solid Fe(C4H6)(CO)3 (C4H6 has SMILES C=CC=C), molecular crystal, space group P212121 by rev-vdW-DF2 => density 1.705 g/cm³, shortest lattice constant 6.130 Å, middle lattice constant 10.817 Å, longest lattice constant 11.397 Å, lowest optical phonon wavenumber at Γ 25 cm-1
w-Al0.75Sc0.25N:(Hf,C) with Hf substituting 4.17% of cations and C substituting 4.17% of anions, zero pressure, one Al34Sc12Hf2C2N46 SQS by r²SCAN+rVV10 => density 3.757 g/cm³, effective polar phonon frequency (perpendicular to c) 623 cm-1, effective polar phonon frequency (along c) 484 cm-1
solid Rh2(C5HF6N2)4(MeCN)2 (C5HF6N2 has SMILES FC(F)(F)c1cc(C(F)(F)F)[n-]n1), molecular crystal, space group P-1, 1 formula unit per primitive cell by rev-vdW-DF2 => density 2.107 g/cm³
solid Zn2(C6H19N4Si)2(Et)2 (C6H19N4Si has SMILES CN(C)[Si]([NH-])(N(C)C)N(C)C), molecular crystal, space group P21/c, 2 formula units per primitive cell by rev-vdW-DF2 => density 1.379 g/cm³, lattice constant along the unique axis 18.064 Å
solid phase of Cu(OAc), crystallizing as chains in P21/m, with Z = 4 for the primitive cell by rev-vdW-DF2 => density 2.656 g/cm³, lattice constant along the unique axis 5.926 Å
polar orthorhombic (Pca2_1) ZrO2, Al on 6.25% of cation sites, compensating O vacancies on 1.56% of O sites, uncompensated O vacancies on 1.56% of O sites, zero pressure, one Zr30Al2O62 SQS by r²SCAN+rVV10 => density 5.875 g/cm³, effective polar phonon frequency 288 cm-1
RhSi [P213], randomly placed Si vacancies, 6.2 per 100 lattice sites, or 12% of the Si sites by PBEsol => density 8.46 g/cm³, volume change from the perfect crystal with as many sites (uncertain by 0.5 points or more) -2.0 %
Al3Ni5 [Cmmm, #65], antisite mixing between the sublattices, S_LRO = 0.00, versus 1 for the ordered crystal and 0 for random site occupancy by PBEsol (remark: a cell changed shape, which a film might not allow) => density 6.71 g/cm³, volume change from the perfect crystal with as many sites (uncertain by 0.5 points or more) 2.6 %
monoclinic HfO2 (P21/c) with uncompensated O vacancies on 1.56% of O sites, epitaxially constrained to the polar phase's +2% biaxially strained (111) plane, in its own most stable orientation, Hf32O63 cell by r²SCAN+rVV10 => density 10.548 g/cm³, effective polar phonon frequency 342 cm-1
In-doped wurtzite GaN with In on 41.7% of cation sites, zero pressure, one Ga28In20N48 SQS by r²SCAN+rVV10 => density 6.591 g/cm³, effective polar phonon frequency (perpendicular to c) 508 cm-1, effective polar phonon frequency (along c) 488 cm-1
Ga and Y co-doped wurtzite AlN (8.33% and 8.33% of cation sites, respectively), zero pressure, one Al40Ga4Y4N48 SQS by r²SCAN+rVV10 => density 3.760 g/cm³, effective polar phonon frequency (perpendicular to c) 625 cm-1, effective polar phonon frequency (along c) 569 cm-1
Sb-doped m-Hf0.5Zr0.5O2 (P21/c), 18.8 cat% Sb, with 4.69% compensating O vacancies, zero pressure, one Hf13Zr13Sb6O61 SQS by r²SCAN+rVV10 => density 7.543 g/cm³, effective polar phonon frequency 311 cm-1
tetragonal P42/nmc HfO2 co-doped with La on 6.25% of cation sites and F on 3.12% of anion sites, zero pressure, one Hf30La2O62F2 SQS by r²SCAN+rVV10 (remark: the tetragonal cell is distorted, and is tetragonal only on average) => density 10.219 g/cm³, effective polar phonon frequency 179 cm-1
Gd-doped wurtzite GaN with Gd on 33.3% of cation sites, (0001) film, -2% biaxial strain, one Ga32Gd16N48 SQS by r²SCAN+rVV10 => density 7.118 g/cm³, effective polar phonon frequency (perpendicular to c) 475 cm-1, effective polar phonon frequency (along c) 431 cm-1
tetragonal (P42/nmc) Hf0.5Zr0.5O2 with Ga on 6.25% of the cation sites and compensating vacancies on 1.56% of the O sites, clamped to the polar phase's (001) plane at +1% biaxial strain, in its own lowest orientation, one quasi-random Hf15Zr15Ga2O63 cell by r²SCAN+rVV10 (remark: the tetragonal cell is distorted, and is tetragonal only on average; the atoms moved further after the cell was relaxed, which leaves some stress) => density 7.958 g/cm³, effective polar phonon frequency 238 cm-1
Ti35Al15N50, amorphous phase, NM calculation by PBEsol on rescaled r²SCAN cells (remark: not checked against measurements; a learned potential made the glass) => density 4.21 g/cm³